First-principles data

Compound, Symmetry, Case, Method, Result
PbSiC2, P3m1, -, GW (G0W0 from PBEsol), calculated band gap 1.3 eV
ordered HfS1.5Te0.5, P3m1, -, PBE+D3(BJ), volume 24 Å³ per atom
MgCoF4, Cmmm, -, vdW-DF-cx, volume 12 Å³ per atom
B2NP, R3m, +1.6% biaxial strain in the (11-20) plane, GGA-PBEsol, strain normal to the (11-20) plane -0.692 %